the reaction CH3C(O)NCH2* + O* → CH3C(O)NCH* + OH* on Ir(111) | RPBE//rev-vdW-DF2 | transition-state energy relative to the separately adsorbed reactants 1.37 eV
AlH(CH3)2Cl + TaCl4 → Al(CH3)2Cl + TaHCl4 reaction with all species adsorbed on Al-terminated Al3Ta(110) | RPBE//rev-vdW-DF2 (remark: the program warned about an electronic state; the barrier may be too low, as DFT didn't follow the whole path; a much lower path may exist) | transition-state energy relative to the separately adsorbed reactants 1.91 eV
reaction Ru(Cp)* + H* → Ru* + CpH* on Ru(10-11) | RPBE//rev-vdW-DF2 (remark: the path may rise further; only an estimate, as no saddle converged) | transition-state energy relative to the separately adsorbed reactants 2.79 eV
the reaction WH2Cp2* + H* → WH2(Cp)* + CpH* on W(110) | rev-vdW-DF2 (remark: this method missed its lab check; the barrier may be far too high, as the path may not begin at the reactant's lowest pose; only an estimate, as no saddle converged) | transition-state energy relative to the separately adsorbed reactants 1.62 eV
conversion of adsorbed N2H4 and adsorbed iodine into adsorbed NH2NH and adsorbed HI on Mo(321) | RPBE//rev-vdW-DF2 | transition-state energy relative to the separately adsorbed reactants 1.87 eV
the reaction H2* + F* → HF* + H* on Al/Ir-terminated IrAl(110) | optB88-vdW//rev-vdW-DF2 (remark: the same calculation in rev-vdW-DF2 missed its lab check; only an estimate, as no saddle converged) | transition-state energy relative to the separately adsorbed reactants 0.17 eV
step TiBr4* + H* → TiBr3* + HBr* on Al3Ti(110) with Al termination | r2SCAN+rVV10//rev-vdW-DF2 (remark: the same calculation in rev-vdW-DF2 missed its lab check; may include the slab's own magnetism; the program warned about an electronic state; only an estimate, as no saddle converged) | transition-state energy relative to the separately adsorbed reactants 1.72 eV
the reaction RhCl(CO)2* + O* → RhCl(CO)* + CO2* on Rh(111) precovered with 6.0 O per nm², 1.01 nm² cell | optB88-vdW//rev-vdW-DF2 (remark: the same calculation in rev-vdW-DF2 missed its lab check on clean surfaces' barriers; the layer rearranges into a higher form than its reference, and a lower one may exist; the barrier may be too low, as DFT didn't follow the whole path) | transition-state energy relative to the separately adsorbed reactants 1.37 eV
reaction RhCl(PF3)2* + AlCl3* → Rh(PF3)2* + AlCl4* on the Al/Rh-terminated RhAl(110) surface | optB88-vdW//rev-vdW-DF2 (remark: the same calculation in rev-vdW-DF2 missed its lab check; only an estimate, as no saddle converged; further bonds break past the saddle) | transition-state energy relative to the separately adsorbed reactants 0.78 eV
reaction Cu(acac)* + O* → Cu* + CH3C(O)2CHC(CH3)O* on Cu(111), acac: acetylacetonate | r2SCAN+rVV10//rev-vdW-DF2 (remark: the same calculation in rev-vdW-DF2 missed its lab check; the saddle is only one stage's, and another may be higher; DFT didn't follow the whole path) | transition-state energy relative to the separately adsorbed reactants 1.15 eV
the reaction AlI3* + CoCl2* → AlClI3* + CoCl* on Al/Co-terminated CoAl(110) | optB88-vdW//rev-vdW-DF2 (remark: the same calculation in rev-vdW-DF2 missed its lab check; an adsorbate has partly split; close to its periodic image, so may depend on the cell's size; only an estimate, as no saddle converged) | transition-state energy relative to the separately adsorbed reactants 0.46 eV
the reaction Ni(CH2CHCH2)* + H* → Ni* + CH3CHCH2* on Si-terminated NiSi2(111) | r2SCAN+rVV10//rev-vdW-DF2 (remark: the same calculation in rev-vdW-DF2 missed its lab check; the saddle is only one stage's, and another may be higher; DFT didn't follow the whole path) | transition-state energy relative to the separately adsorbed reactants 2.29 eV
the reaction CH3CH(CH3)N* + O* → CH3C(CH3)N* + OH* on Ni(111) | r2SCAN+rVV10//rev-vdW-DF2 (remark: the same calculation in rev-vdW-DF2 missed its lab check) | transition-state energy relative to the separately adsorbed reactants 1.18 eV
reaction TiBr4* + SiH3* → TiBr3* + SiH3Br* on Si-terminated C49-TiSi2(021) (axes a < c < b) | RPBE//rev-vdW-DF2 (remark: the barrier may be too low, as DFT didn't follow the whole path; a lower minimum lies just before the saddle; DFT didn't follow the whole path) | transition-state energy relative to the separately adsorbed reactants 1.15 eV
surface step TiI2* + H* → TiI* + HI* on the N/Ti-terminated (100) face of TiN | optB88-vdW//rev-vdW-DF2 (remark: the same calculation in rev-vdW-DF2 missed its lab check; the saddle is mainly another motion than the bond's breaking; the top lies below the separated reactants or products) | transition-state energy relative to the separately adsorbed reactants 2.47 eV
MoBr4 + SiCl3 → MoBr3 + SiBrCl3 reaction with all species adsorbed on Si-terminated Mo3Si(110) | optB88-vdW//rev-vdW-DF2 (remark: the same calculation in rev-vdW-DF2 missed its lab check) | transition-state energy relative to the separately adsorbed reactants 0.90 eV
step H2O* + I* → HI* + OH* on TaSi2(10-12) with Si termination | optB88-vdW//rev-vdW-DF2 (remark: the same calculation in rev-vdW-DF2 missed its lab check; the surface itself rearranges) | transition-state energy relative to the separately adsorbed reactants 0.85 eV
reaction HCl* + O* → OH* + Cl* on Ni/Si-terminated NiSi(111) precovered with 10.4 O per nm², 1.16 nm² surface supercell | RPBE//rev-vdW-DF2 (remark: the surface itself rearranges; the layer rearranges into a lower form than its reference; the layer has a lower arrangement that the search missed; the layer rearranges into a higher form than its reference, and a lower one may exist; the search may have missed a lower arrangement of the layer; may include a further rebuilding of the surface; the top lies below the separated reactants or products) | transition-state energy relative to the separately adsorbed reactants -0.07 eV
reaction between RhCl(CO)2 and SiH3 adsorbates giving surface-bound Rh(CO)2 and SiH3Cl on the Si-terminated (011) face of MnP-structured RhSi (axes chosen so that b < a < c) | r2SCAN+rVV10//rev-vdW-DF2 (remark: the same calculation in rev-vdW-DF2 missed its lab check; further bonds break past the saddle) | transition-state energy relative to the separately adsorbed reactants 0.96 eV